Simulation summary

monoclinic cobalt monogermanide by optB86b-vdW (remark: doubtful: it includes the strain energy of another functional's geometry) => ΔHf -0.24 eV per atom
rhombohedral Sb (R-3m), (0001) surface, 11.1 Å film by PBE+D4 (remark: doubtful: it includes the strain energy of another functional's geometry) => surface energy 0.39 J/m²
W3NbTe8 (Pm, no. 6), Sn on the Nb site (Sn_{Nb}), 1 out of 4 by PBE+D3(BJ) => ΔE_sub 2.81 eV
ordered Sn0.25Ge0.75 (P-3m1, no. 164) by r2SCAN => ΔHf 0.06 eV per atom